DFT results

Cu₂O₃ (Cmmm, No. 65), V_Cu (q = 0) defect (site 1 of 3), Cu-rich case, periodic cell with 30 atoms by HSE06 (remark: doubtful: it includes the strain energy of another functional's geometry) -> formation energy E_f 4.8 eV
Ta₃MoVSe₁₀ (R3m, No. 160), Mo_Se (q = 0) defect (site 9 of 10), 45-atom supercell, elemental reference states by r2SCAN+rVV10 -> formation energy E_f 4.0 eV
Au₅Cu₄Al (P4/mmm, No. 123), Au_Cu (q = 0) defect (next to 1 Al, 8 Au and 5 Cu), 40-atom supercell, elemental reference states by r2SCAN+SOC (remark: doubtful: it includes the strain energy of another functional's geometry) -> formation energy E_f 0.2 eV
Ca₂PdZn₃Al₄ (P-4m2, No. 115), V_Ca (q = 0) defect, 30-atom supercell, elemental reference states by optB86b-vdW (remark: doubtful: it includes the strain energy of another functional's geometry) -> formation energy E_f 3.2 eV